compound; case; theory; shortest bond from adsorbate O to surface Hf [Å]; shortest hydrogen bond (O-H···O, from the surface's H to the acceptor) [Å]; largest change in C-O bond length on adsorption [Å]; largest change in Si-O bond length on adsorption [Å]; largest change in C-H bond length on adsorption [Å]
Si(OEt)4 adsorbed on hydroxylated monoclinic HfO2(-111), with 2.3 terminal OH, 2.3 bridging OH and 2.3 H2O per nm²; adsorbed as the whole molecule, 0.76 per square nanometre; r2SCAN+rVV10; 2.56; 1.63; 0.057; 0.036; -0.010